DFT results

r2SCAN gives SiB3N4 [R-3m] a formation energy from the elements of -1.2 eV atom⁻¹. PBEsol gives MgIn$_3$As$_3$Te [C2/m] a formation energy from the elements of -0.3 eV atom⁻¹. HSE06 gives YAl(BO$_3$)$_2$ [R$\bar{3}$] a formation energy from the elements of -3.0 eV atom⁻¹. PBEsol gives ZrSnO$_4$ [P2$_1$2$_1$2] a formation energy from the elements of -2.6 eV atom⁻¹. r2SCAN gives Li$_4$BeO$_3$ [P$\bar{1}$] a formation energy from the elements of -2.2 eV atom⁻¹. r2SCAN predicts that Cu2SiSe3 [Cc] has a formation energy from the elements of -0.4 eV atom⁻¹. r2SCAN predicts that ZnGe$_3$O$_7$ [P$\bar{1}$] has a formation energy from the elements of -1.7 eV atom⁻¹. PBEsol predicts that BaPdCd [P4/nmm] has a formation energy from the elements of -0.4 eV atom⁻¹. r2SCAN gives RbSc$_3$O$_5$ [Cmcm] a formation energy from the elements of -3.4 eV atom⁻¹. r2SCAN gives Sc$_3$Ti$_3$N$_5$ [Cm] a formation energy from the elements of -1.9 eV atom⁻¹. r2SCAN predicts that KZr$_{14}$S$_{12}$ [Cmmm] has a formation energy from the elements of -1.6 eV atom⁻¹. r²SCAN+rVV10 gives CaBeSi$_2$S$_6$ [I4/mcm] a formation energy from the elements of -1.2 eV atom⁻¹. In experiments on NbCl4 (orthorhombic), the formation enthalpy is -694.5 kJ/mol (298 K). r²SCAN+rVV10 predicts that NbCl$_4$ (niobium(IV) chloride) [I4/mmm] has a formation energy from the elements of -1.5 eV atom⁻¹. r2SCAN predicts that La2NS [P63/mmc] has a formation energy from the elements of -1.9 eV atom⁻¹. r²SCAN+rVV10 gives Th$_3$SiS$_8$ [I$\bar{4}$2m] a formation energy from the elements of -1.8 eV atom⁻¹. r²SCAN+rVV10 gives CdTeI6 [R-3] a formation energy from the elements of -0.3 eV atom⁻¹.